Computed values

- 2H-SnS2 (P-3m1): PET-OMat-S+D3(BJ) (machine-learned potential) cell volume per atom 22.6 A^3/atom